Computed values

We ran PBE on NiPd5Ge3 (Amm2) (+3.6% uniaxial strain along [010], other dimensions held) and found that its mean density of states in a window of roughly ±0.2 eV centred on EF is 0.245 states/eV per atom.
When α-silicon nitride (P31c) (-2.25% biaxial strain in the (0001) plane, other dimensions held) is calculated with PBE, the average nearest-neighbor distance ⟨dNN⟩ is 1.717 Å, the shortest Si nearest-neighbour distance is 1.712 Å and the first-shell Si bond distance (max.) is 1.740 Å.